Computed values

Task: estimate the DD-PBE0 + transition-state theory with r2SCAN prefactors result for hydrogen interstitial (H_i) in a-In-Ga-Zn-O with In:Ga:Zn = 4:1:1 (remark: a learned potential made the glass; the activation energy is too high, to judge by measurements).
Answer: standard deviation over samples of the activation energy of the defect's diffusivity (charge +1, 100 to 400 °C) 0.26 eV

Task: estimate the HISS + transition-state theory with r2SCAN prefactors result for hydrogen interstitial (H_i) in a-In-Ga-Zn-O with In:Ga:Zn = 5:1:3 (remark: a learned potential made the glass; the activation energy is too high, to judge by measurements).
Answer: standard deviation over samples of the activation energy of the defect's diffusivity (charge +1, 100 to 400 °C) 0.25 eV

Q: What does HSE06 + transition-state theory with r2SCAN prefactors give for amorphous indium tin oxide (In:Sn = 5:1 in atomic ratio) with interstitial hydrogen (remark: a learned potential made the glass; the activation energy is too high, to judge by measurements on In-Ga-Zn oxides)?
A: The standard deviation over samples of the activation energy of the defect's diffusivity (charge +1, 100 to 400 °C) is 0.11 eV.

Task: estimate the HISS + transition-state theory with r2SCAN prefactors result for amorphous indium tin oxide (In:Sn = 9:1 in atomic ratio) with interstitial hydrogen (remark: a learned potential made the glass; the activation energy is too high, to judge by measurements on In-Ga-Zn oxides).
Answer: standard deviation over samples of the activation energy of the defect's diffusivity (charge +1, 100 to 400 °C) 0.25 eV